Simulation summary

Compound; Space group; Functional; Real part of the dielectric function at 633 nm; Imaginary part of the dielectric function at 633 nm
Sc4NSe3; Cmmm, no. 65; r²SCAN; 2.0; 6.6